Compound; Symmetry; System; Theory; Remark; Result
substrate-free film of 8 cation planes cut parallel to (100) from a halite-type MgO crystal (Fm-3m); -; 2×2 supercell, 2 NH₃ adsorbed on each surface per 35 Å² cell; r²SCAN+rVV10; "not checked against measurements; sensitive to the arrangement of H; the k-mesh can miss a band edge"; average bulk-based EA of the two surfaces -2.19 eV
SiO₂ with an amorphous structure; -; one N2 molecule, most stable site in a single supercell, center 3.22 Å from the nearest unperturbed host atom, shortest guest–host distance d(N–O) = 3.15 Å, static; r²SCAN+rVV10; a learned potential made the glass; "sum of the net Bader charges of the molecule's atoms 0.00 e; guest molecule bond length 1.112 Å; maximum displacement magnitude among the glass matrix atoms 0.04 Å; host strain energy 0.00 eV"
Mo/Si-terminated tetragonal MoSi₂(110) with one Mo atom at 0.1 Å depth replaced by B; -; B shifts off the site during geometry optimization; r²SCAN+rVV10 on rescaled rev-vdW-DF2 geometries; the same calculation in rev-vdW-DF2 missed its lab check on pure metals; E_form(B_Mo) with respect to BH₃(g) − 3/2 H₂(g) and solid Mo 1.65 eV
amorphous InGaZnO4 with 6.9 OH per nm²; -; "reaction O-WF5* + H2O → O-WF4(OH)* + HF (co-reactant's ligand exchange; following O-H* + WF6 → O-WF5* + HF; the grafted W is bonded to one O and one OH of the surface), 1.16 nm² cell"; HSE06-D3(BJ)//r²SCAN+rVV10; "r2SCAN+rVV10 missed its lab check on barriers; one patch of a glass that a learned potential made"; "activation barrier from the adsorbed state 1.10 eV; transition state energy with respect to the isolated reactants 0.28 eV; reverse barrier from the adsorbed products 0.70 eV"
chlorinated m-HfO₂(-111) with Cl coverages of 2.3 nm⁻² terminal and 6.9 nm⁻² bridging; -; etch step *HfCl2 + *O + HF(g) + H2O(g) → *HfCl2-F + *O-H + H2O(g) (HF splitting its H-F bond over HfCl2 and O, with H2O as the proton's relay), at a site where one Hf atom starts bonded to O at 1.98, O at 2.03, O at 2.06, O at 2.17, O at 2.31, Cl at 2.42, Cl at 2.73 Å, 1.31 nm² cell; rev-vdW-DF2//r²SCAN+rVV10; "not checked against measurements; a barrierless path may exist; a better way to the gas may need less; a higher saddle may lie on the way; includes the strain of a crowded layer"; overall activation barrier including product desorption (maximum energy increase from any state to a subsequent one) 1.81 eV
polar orthorhombic HfO₂ (space group 29) with cation-site Zn at 9.38% and compensating O vacancies on 4.69% of the O sublattice; -; cell relaxed to zero stress, single Hf₂₉Zn₃O₆₁ SQS, all units switched together via the tetragonal structure; HSE06 on r²SCAN+rVV10 geometries; "not checked against measurements; the tetragonal structure is distorted; the reversed state isn't stable"; activation energy to reach the tetragonal phase 15.9 meV per formula unit
amorphous In-Ga-O with In:Ga = 1:2; -; "Ga atom (bonded to 5 O; to 4 O without the defect; 2.91 Å from the defect) at interstitial H (charge -1; as a hydroxyl; nearest metals In at 2.6 Å, In at 2.7 Å, Ga at 2.9 Å, Ga at 3.0 Å and Ga at 3.2 Å)"; r2SCAN meta-GGA; "not checked against measurements; a learned potential made the glass; metals trap two of the electrons, and in HSE06 such forms are almost never as stable as charge +1; includes a lasting rearrangement of the glass; without the cell's charged background, about 0.2 eV higher per unit of positive charge; with the core hole its sign may differ"; "initial-state contribution to the Ga 1s binding energy shift from the average over Ga atoms in the defect-free film -0.25 eV; initial-state Ga 1s core-level shift (CLS) from the same atom's binding energy in the pristine structure -0.17 eV"
atomic H adsorbed on bare bixbyite Y2O3(111); -; coverage 0.52 per nm²; r²SCAN+rVV10; -; shortest bond length between an H atom of the adsorbate and an O atom of the surface 0.96 Å
elemental silicon (Si); -; pair made of Sb at a substitutional site and a C interstitial (Sb_Si–Cᵢ), charge 0, spin 1/2, about Cs symmetry, nucleus: Si with 1 C at 1.77 Å and 2 Si at 2.29 Å, with the most spin; r²SCAN on HSE06 geometries; -; spin-up minus spin-down electron count in the atom's Voronoi cell 0.373 electrons
4H-SiC(0001), with one H on each top Si atom, after adsorbing 4.1 H per nm²; -; surface area of 0.98 nm² per cell; r²SCAN+rVV10; "a rebuilt layer, which a real surface needn't reach; from a provisional projection; on the hexagonally stacked one of this polytype's two terraces"; "mean H-C ICOHP for added hydrogen bonded to 1 C -8.56 eV; average H–C ICOBI of added H atoms coordinated to 1 C 0.91"
Ga₉Lu₃Pd₂; No. 71; r²SCAN geometry, a < b < c setting; DFT (PBEsol); -; areal ballistic conductance for transport normal to the (111) plane 0.234 ×10¹⁵ S/m²
clean W(110); -; "reaction HfCp2Cl2 → C10H9Cl2Hf* + H* (by C-H scission; HfCp2Cl2 = dichlorobis(cyclopentadienyl)hafnium) at a full inhibitor layer of acetylacetone (enol) (bound by Hacac → C5H7O2* + ½ H2; 2.7 per nm²), 1.48 nm² surface unit cell, gas-phase pressure of 10 Pa"; transition-state theory on rev-vdW-DF2//r²SCAN+rVV10; "not checked against measurements; assumes that the H is carried off; with estimated vibrations"; "base-10 logarithm of the per-site net rate in s⁻¹ at 150 °C, assuming no competing reactions -29.9; base-10 logarithm of the per-site net rate in s⁻¹ at 250 °C, assuming no competing reactions -24.6; base-10 logarithm of the per-site net rate in s⁻¹ at 350 °C, assuming no competing reactions -20.9"
HNEtMe adsorbed on Ir(111), with a quarter layer of O in fcc hollows (2×2); -; not dissociated, surface concentration 0.98E14 cm-2; r²SCAN+rVV10; -; "net Bader charge of the adsorbate 0.26 e; ΔΦ -1.29 eV"
amorphous Al₂O₃ film surface with an areal OH density of 7.2/nm²; -; full inhibitor layer of FC6H4NH2 (bound by FC6H4NH2 + OH* → C6H5NF* + H2O), in-plane cell area 1.11 nm², areal density of 3.6 molecules/nm²; HSE06-D3(BJ)//r²SCAN+rVV10; "r2SCAN+rVV10 missed its lab check on layers' densities and losses; one patch of a glass that a learned potential made; the full layer is unfavourable at 200 °C and 100 Pa; the slab has a lower form"; "mean reaction energy per molecule -0.01 eV; ΔE_rxn for re-adsorbing the most weakly bound molecule 0.15 eV"
tetragonal Hf₀.₅Zr₀.₅O₂:Al,Ta (P42/nmc, 12.5% Al and 12.5% Ta relative to all cations); -; fully relaxed, single Hf₁₂Zr₁₂Al₄Ta₄O₆₄ SQS; HSE06 on r²SCAN+rVV10 geometries; "the same calculation in r2SCAN+rVV10 missed its lab check; the tetragonal cell is distorted, and is tetragonal only on average"; energy relative to the polar orthorhombic Pca2_1 phase -8.4 meV per formula unit
bismuth at the coincidence-lattice interface of copper (111) with the nitrogen-terminated (0001) face of WC-type TaN; -; solute coverage 1 atom per 0.66 nm², 4:3 coincidence cell, 30° rotation, TaN strained -0.6% and -0.6%; r2SCAN meta-GGA; "this method missed its lab check; an idealized interface, with no sites tried inside the TaN; the fracture surfaces are metastable"; "ΔW_sep per solute atom (Rice-Wang), solute on the Cu fracture surface, negative for embrittlement -2.93 eV; segregation-induced change in ideal work of fracture per unit area, solute ending up on the Cu fracture surface -0.71 J/m^2"